Within PBE, Ta₂NbSi₆ (C222, No. 21) (under biaxial strain of +0.8% in the (100) plane) is found to have a V/N of 15 Å³ per atom. Within PBEsol, In₂AuSb₃ (Cm, No. 8) (Imm2 atomic arrangement) is found to have a V/N of 33 Å³ per atom. K₂Li₂OI₂ (I4/mmm, No. 139) was studied in SevenNet-0 (machine-learned potential), where its V/N equals 31 Å³ per atom. Mo4SSe5Te2 (P3m1) (P3m1 order with 12% unlike pairs) was studied in PBE+D3(BJ), where its V/N equals 20 Å³ per atom.